Crystal & Symmetry & Case & Functional & Remark & Result \\
\hline
8-formula-unit anatase TiO$_{2}$ cell containing 1 Y_Ti and 1 F_O & - & most stable configuration found, fully relaxed cell, Cm symmetry, parent anatase axes a ≤ b & DFT-LDA & the same calculation in r2SCAN+rVV10 missed its lab check; functionals give different space groups; the cell is polar, so this may be a frozen ferroelectric's response & polar soft-mode frequency ω$_{SM}$ along a 269 cm-1; frequency of the b-polarised soft phonon 51 cm-1; wavenumber of the soft transverse optical phonon polarised along c 356 cm-1; fractional soft-mode contribution to ε$_{ion}$ along a 0.38; proportion of the ionic dielectric response along b arising from the soft phonon 0.21; fraction of the c-axis ionic permittivity due to the soft mode 0.23 \\
clean W(110) & - & trichloro(propyl)silane adsorbed, 1.13 nm² of surface per supercell & rev-vdW-DF2//r2SCAN+rVV10 & this method missed its lab check on desorption & molecular adsorption energy, E(surface + molecule) − E(surface) − E(molecule) -0.82 eV \\
clean α-Al$_{2}$O$_{3}$(0001) slab & - & Cl atom (bonded to Al of the surface; Cl-surface Al 2.13 Å) of the adsorbed product of the step HfCl3* → HfCl2* + Cl* (earlier: HfCl4 dissociates at its bond to Cl), adsorbate coverage of 0.73 per nm² & r2SCAN on r2SCAN+rVV10 geometries & the product may have lower forms & ground-state q$_{Bader}$(Cl) -0.82 e; Bader charge on core-ionised Cl, counting the hole's positive charge 0.03 e; Bader electrons gained by the adsorbate upon core-hole creation (overestimates the charge transfer) 0.13 \\
amorphous In-Ga-Zn oxide (In:Ga:Zn = 10:1:1) & - & Zn atom (bonded to 5 O; 2.34 Å from the defect) at an O vacancy holding two H (charge +2; as one H on metal and a hydroxyl; the missing O was bonded to 2 In, 1 Ga and 1 Zn; nearest metals In at 2.1 Å, Zn at 2.2 Å, In at 2.2 Å, Ga at 2.4 Å and Ga at 3.7 Å) & LAK on r2SCAN geometries & such values missed their lab check; a learned potential made the glass & ⁶⁷Zn quadrupole coupling C_Q (eQV_zz/h) 10.9 MHz \\
2H-WSe$_{2}$ & #194 & zinc replacing tungsten & r2SCAN+rVV10 with HSE06 band edges & such peaks were too low in GaN & peak emission energy E$_{em}$ for hole capture at charge -2 (if radiative) 1.07 eV \\
aqueous [As(HPO4)(OH)2]⁻ & - & trigonal pyramidal, singlet, ligand bound by 1 phosphoryl O, protonated at phosphoryl O; ligand, in any protonation state: phosphate & ωB97M-V/SMD//B3LYP-D4 with 12 explicit outer waters & - & total outer-water charge (IAO) -0.21 e \\
sinoite (Si$_{2}$ON$_{2}$) & - & yttrium replacing silicon & r2SCAN with HSE06 band edges + a polaron self-interaction correction & this method missed its lab check on levels & zero-phonon line energy E$_{ZPL}$ for capture of an electron by the defect with charge 0 4.98 eV; relaxation energy for electron capture in charge state 0 1.26 eV; average phonon energy for electron capture in charge state 0 77 meV; classical barrier for nonradiative electron capture in the 0 charge state 2.75 eV; full width at half maximum of the emission band at room temperature for electron capture at charge 0 0.77 eV \\
gas-phase reaction Ru(PhEt)(C4H6) → Ru(C4H6) + PhEt & - & C4H6: butadiene, PhEt: ethylbenzene & PBE0-D3(BJ) & - & shortest Ru-C bond to the ligand that leaves, measured in the reactant before dissociation 2.190 angstrom; largest Ru-C separation between the centre and the leaving ligand in the reactant 2.229 angstrom; overall Wiberg-Mayer bond order between the leaving ligand and the rest of the complex 1.85; total Bader charge of the departing ligand in the reactant complex -0.18 e; electronic dissociation energy to unrelaxed fragments 344 kJ mol⁻¹ \\